Computed values

Within HSE06+D3(BJ), triclinic C20H14F4O4 in P-1, No. 2 is found to have a calculated Eg (direct) of 3.569 eV.